Calculated properties

- amorphous SiO$_{2}$ with a surface OH density of 4.1 nm⁻², band of the O-H stretch of hydrogen-bonded OH bonded to Si (the 2nd highest in wavenumber of 3 such; one mode per cell) at the reacting site after the step O-H* + SiMe3(NEt2) → O-SiMe2(NEt2)* + CH4, cell area 1.5 nm²: rev-vdW-DF2 (remark: not checked against measurements; one small patch, and a learned potential made the glass; the product may have lower forms) infrared intensity per cell for polarization perpendicular to the surface 0.0 km/mol
- clean (2 × 1) Si(001) surface, band of the antisymmetric stretch of H bonded to Ge and Si (one mode per cell) at the reacting site after the step Ge2H6(g) → Ge2H5* + H* (at the two atoms of one dimer (bare Si and bare Ge)), cell area 2.4 nm²: DFT (PBEsol) (remark: not checked against measurements; the product may have lower forms; rough, from few k-points) in-plane IR intensity per cell (x + y) 1200 km/mol